DFT results

compound & space group & method & remark & net magnetic moment [μB per atom] \\
\hline
Cs2Pb2Se3 & No. 199 & r2SCAN+rVV10 & - & 0.0 \\
ThSb & Fm-3m & r2SCAN meta-GGA & - & 0.0 \\
Y6Rh2C & No. 14 & r2SCAN meta-GGA & - & 0.0 \\
Y2MoO5 & No. 62 & r2SCAN+U & the magnetic order is undecided & 0.2 \\
LaPd2Ge & No. 62 & r2SCAN meta-GGA & - & 0.0 \\
VCo4Ga3 & No. 139 & r2SCAN meta-GGA & the magnetic order is undecided & 0.0 \\
Cs3Au2Br11 & No. 14 & r2SCAN+rVV10 & - & 0.0 \\
YInTe2 & R-3m & r2SCAN meta-GGA & - & 0.0 \\
Hf14ZrWO32 & P1 & r2SCAN meta-GGA & the magnetic order is undecided & 0.0 \\
Mo3MnB4 & No. 25 & r2SCAN meta-GGA & - & 0.3 \\
HgGaSbTe & No. 25 & r2SCAN+rVV10 & - & 0.0 \\
VSi31O64 & No. 5 & r2SCAN meta-GGA & the magnetic order is undecided & 0.0 \\
1T-PtSe2 & P-3m1 & r2SCAN+rVV10 & - & 0.0 \\
LuNiO3 & Pnma & r2SCAN meta-GGA & - & 0.2 \\
La3AgSiS7 & No. 173 & r2SCAN meta-GGA & - & 0.0 \\
Rb3GdBr6 & C2 & r2SCAN+rVV10 & the magnetic order is undecided & 0.7 \\
Zn3Ga2Ge3N8 & No. 81 & r2SCAN meta-GGA & - & 0.0 \\
CuMgVO4 & Cmcm & r2SCAN meta-GGA & - & 0.0 \\
Ba23Sr8ScO32 & No. 123 & r2SCAN0 & - & 0.0 \\
HgSnS3 & No. 11 & r2SCAN meta-GGA & - & 0.0 \\
CdBiSb & P1 & r2SCAN+rVV10 & - & 0.0 \\
Ti3O4 & No. 139 & r2SCAN meta-GGA & - & 0.0 \\
Ba2CaBi2 & No. 36 & r2SCAN+rVV10 & - & 0.0 \\
Rb2BaTa2O7 & No. 139 & r2SCAN meta-GGA & - & 0.0 \\